1. Pd5ScAs (P4/mmm): DFT (r2SCAN) formation energy -0.75 eV/atom
2. Hf2Pt2Se7Te (P3m1): r²SCAN+rVV10 formation energy -0.97 eV/atom
3. La3H2FCl6 (Cm): BLYP+D3 formation energy -2.48 eV/atom
4. WSi (P2_13): DFT (PBEsol) formation energy -0.27 eV/atom
5. ordered Sr0.5Ca0.5Cl (R-3m): PET-MAD-S 1.6 (machine-learned potential) (remark: doubtful: it relaxed to a cell whose proportions differ from the given one's by over 8%) formation energy -1.93 eV/atom
6. Au2InSnSb2 (R3m): optB88-vdW formation energy -0.04 eV/atom
7. Al2TeSBr2 (P-1): MACE-MPA-0+D3(BJ) (machine-learned potential) formation energy -1.05 eV/atom
8. InZnAu4Ca (I-4m2): hybrid DFT (HSE06) formation energy -0.45 eV/atom